Simulation summary

| compound | space group | theory | result |
|---|---|---|---|
| O4PZn2 | No. 2 | r2SCAN | net magnetic moment 0.00 μB per atom |
| GeSb3Zr5 | No. 193 | r2SCAN | formation energy -0.89 eV per atom |
| palladium gold oxide (PdAu2O4) | No. 88 | r2SCAN | density 10.57 g/cm³; energy above competing phases 49 meV/atom; cohesive energy 3.44 eV/atom |
| ordered K0.5Na0.5NbO3 | No. 146 | HSE06 | computed least direct gap 3.78 eV |